Within PET-OMat-S (machine-learned potential), a LiNiCdIn(110) slab (space group F-43m, no. 216) (thickness t = 9.0 Å) is found to have a surface formation energy of 0.9 J m-2.